At the DFT-r2SCAN level, DyAgSe2 in P212121 shows an energy offset between the first and second valence bands of 0.25 eV. At the DFT-r2SCAN level, YScRh in Pnma shows a V/N of 22.1 Å3/atom. At the DFT-r2SCAN level, Sc4NiAl3 in P4/mmm shows an imaginary dielectric function ε2 (interband only) at 3 eV of 15 and an imaginary dielectric function ε2 (interband only) at 5 eV of 6.5. According to DFT-r2SCAN, TbCu4In in F-43m has a R at λ = 450 nm of 62 %, a R at λ = 550 nm of 70 %, a R at λ = 633 nm of 73 % and a R at λ = 650 nm of 73 %. According to DFT-r2SCAN, Ca2Pd3Ga4 in Fmmm has a L* value of 84, a CIELAB a* of 2, a CIELAB b* of 4 and a chroma (C*ab) of 5. At the DFT-r2SCAN level, Sc5Mg2Ni2Pd in P4/mbm shows an imaginary dielectric function ε2 (interband only) at 3 eV of 9.7 and an imaginary dielectric function ε2 (interband only) at 5 eV of 7.2. At the DFT-r2SCAN level, La4Ir in I41/amd shows a second-order elastic constant C11 of 63.5 GPa, a second-order elastic constant C12 of 27.4 GPa, a second-order elastic constant C13 of 22.3 GPa, a second-order elastic constant C33 of 52.9 GPa, a second-order elastic constant C44 of 15.3 GPa and a second-order elastic constant C66 of 14.8 GPa. According to r²SCAN+rVV10, C7H10O5 in P1 has a hole effective mass at 9 degrees from the direction perpendicular to the ab plane of 15 m_e, a hole effective mass along b* of 19 m_e and a hole effective mass at 3 degrees from the crystallographic a direction of 29 m_e. At the r²SCAN+U shifted to the HSE06 gap level, Ca2GaMoO6 in P21/c shows a principal refractive index at 589 nm (axis inclined 54° to c) of 2.32, a refractive index for 589 nm light polarised parallel to the b-axis of 2.41 and a 589 nm refractive index along an indicatrix axis inclined at 19° to a of 2.49. At the DFT-r2SCAN level, Sr3Ni2Cu4P6 in Immm shows a formation energy of -0.71 eV per atom. At the DFT-r2SCAN level, Rh4SnAs3 in Pm shows an absorption cross section per unit volume of a small sphere in water from 400 to 700 nm of 12 μm²/μm³ and an absorption cross section per unit volume of a small sphere in water from 700 to 1350 nm of 4.0 μm²/μm³. According to DFT-r2SCAN, TiFeCoSi in F-43m has a bulk elastic modulus of 210 GPa.